We ran r2SCAN meta-GGA on a Zn atom (bonded to 4 O; 3.51 Å from the defect) at an O vacancy with one H 2.8 Å away (charge -1; as H on metal; the missing O was bonded to 2 Ga and 1 Zn; the metals nearest to the vacant site are Ga at 1.5 Å, Zn at 1.9 Å, Ga at 2.1 Å, Zn at 3.3 Å and Ga at 3.4 Å) in Ga-Zn-O in the amorphous phase (Ga:Zn at. ratio 1:1) (remark: such values missed their lab check; a learned potential made the glass; metals trap two of the electrons) and found that its zinc-67 quadrupolar coupling C_Q is -23.1 MHz and its quadrupolar asymmetry parameter ηQ is 0.56. We ran ωB97M-V/SMD//B3LYP-D4 on the acid-hydrolysis transition state for the Zr-O bond of Zr(OH)₃-OZr(OH)₃ (ZrO₂ cluster) with H₃O⁺ in water (1 further explicit water, etchant at 1 mol/L, hydrolysis; at this point: Zr-O breaks) and found that its Zr-O Wiberg bond order (bond to the leaving group) is 0.07, its intrinsic atomic orbital (IAO) charge on the Zr center is 1.80 e and its leaving O atom charge (IAO) is -0.84 e. We ran r2SCAN meta-GGA on the bound O–vacancy pair, with the vacancy on the Si site, in nickel silicide (NiSi₂) in Fm3̄m (O coordination: 1 Si + 2 Ni) (remark: not checked against measurements) and found that its binding energy of interstitial oxygen to the vacancy excluding ZPE (positive for attraction) is 0.24 eV and its ZPE-corrected binding energy of interstitial oxygen to the vacancy (positive for attraction) is 0.26 eV. We ran ωB97M(2) with measured sublimation enthalpies and rev-vdW-DF2's formation energy of the solid on the reaction 5 Ti(CH3CH(CH3)O)4(g) + 3 Si2H6(g) → Ti5Si3(s) + 20 CH3C(CH3)O(g) + 13 H2(g) + 3 SiH4(g) (remark: the same calculation in ωB97M-V missed its lab check) and found that its ΔH_rxn(298 K) is 24.83 eV. We ran rev-vdW-DF2//r²SCAN+rVV10 on the reaction OMe* → O* + CH3* (ligand's decomposition on a metal; following MeOH → OMe* + H) on bare Pt(111) (1.07 nm² cell) (remark: not checked against measurements; its electronic state is in doubt) and found that its reaction energy (ΔE_rxn) is -0.05 eV. When an O atom (bonded to 2 Si at 1.63 to 1.64 Å with an angle of 119°; 3.6 Å from the defect's centre; 0.9 Å into the amorphous SiO2 from the interface at the Si face (0001) of 4H-SiC) at interstitial H (charge -1; 3.1 Å into the amorphous SiO2 from the interface at the Si face (0001) of 4H-SiC) in a stack of nitrided SiO₂/4H-SiC (polar faces) is calculated with PBEsol ΔSCF on HSE06 geometries (remark: atoms' shifts narrowly missed their lab check; one small model of the interface), the ΔEB(O 1s) relative to the same atom in the defect-free system is -0.38 eV, the initial-state contribution to the O 1s core-level shift relative to the same atom without the defect is -0.40 eV and the core-hole screening contribution to the O 1s shift with respect to the same atom in the absence of the defect is 0.02 eV. We ran HSE06-D3(BJ)//r²SCAN+rVV10 on the ligand transfer F* + Ga(CH3)3 → CH3* + GaF(CH3)2, which hands CH3 to a top In atom (originally bonded to 6 F) on InF₃(011̄2) slab (in-plane supercell area: 1.17 nm2) (remark: r2SCAN+rVV10 missed its lab check on barriers; a higher saddle may lie on the way; a ligand has nearly transferred in the adsorbed state; the barrier may be largely the molecule's release from another site; the saddle may be that of another motion) and found that its forward activation barrier starting from the adsorbed reactant is 0.77 eV. When ClF₃ on hydroxylated wurtzite-phase ZnO(0001) carrying 5.6 μ-OH groups per nm² (coverage 0.92 per nm², reacted: split into F2Cl (on O and Zn) and F (on Zn), 1 Cl-F bond opened) is calculated with rev-vdW-DF2//r²SCAN+rVV10 (remark: not checked against measurements; the slab has an unscreened polarization field; other products may be lower), the energy of reactive adsorption from the gas phase, negative for exothermic adsorption is -3.61 eV. We ran B2GP-PLYP-D3(BJ)//ωB97X-D3(BJ) on the gas-phase dissociative electron attachment e⁻ + Pt(MeCp)Me2(NH2) → Pt(MeCp)Me2 + NH2⁻ (remark: not checked against measurements) and found that its thermochemical threshold at 0 K is 1.55 eV. We ran r²SCAN-D4/SMD//B3LYP-D4 on the reaction in water of the HF₂⁻ anion with the silicon nitride model compound SiF₃-NHSiF₃ to break the Si–N bond (plus 3 explicit H2O, etchant conc. 1 M, proceeding associatively) (remark: this method missed its lab check; a structure keeps a stray imaginary mode) and found that its free energy of the adduct INT4 relative to the isolated reactants at 25 °C is -57.1 kJ/mol. When the etch step (*N)2(*NH)SiF + HF(g) + NH3(g) → (*N)(*NH)SiF2 + *NH + NH3(g) (HF breaking the Si-N back bond (to *N), with NH3 as the proton's relay) on β-phase Si₃N₄ (0001) surface functionalized with OH at 6.0 groups/nm² and NH at 6.0 groups/nm² (lateral cell size: 1.50 nm²) is calculated with r²SCAN+rVV10 (remark: a proton is already shared or passed in the adsorbed state; the surface is metastable, as it has a lower form), the vibrational zero-point correction to ΔE‡ with respect to the pre-reaction adsorption complex is -0.04 eV and the zero-point energy correction to the co-adsorption energy of the two reactant molecules is 0.18 eV. When sodium- and yttrium-codoped wurtzite ZnO, with 8.33% and 8.33% of cation sites occupied, respectively (unstressed, one Zn₄₀Na₄Y₄O₄₈ SQS, uniform polarity inversion across the flat-layer hexagonal state) is calculated with HSE06 on r²SCAN+rVV10 geometries, the theoretical band gap (at the transition state) is 2.63 eV.